First-principles data

## pseudomorphic Co on Ni(111)
rev-vdW-DF2 results
remark: the same calculation in r2SCAN+rVV10 missed its lab check on wetting; the program warned about an electronic state
layer 2 addition energy per atom, relative to the equilibrium bulk metal: -0.07 eV
layer 3 addition energy per atom, relative to the equilibrium bulk metal: 0.05 eV

## transition state of the gas-phase ligand exchange Pt(acac)2 + AlH(CH3)2 → PtH(acac) + Al(acac)(CH3)2, singlet path; acac: acetylacetonate
ωB97X-D3(BJ) results
bond-forming Al···O distance: 1.91 Å
Mayer bond order of the forming Al-O bond: 0.49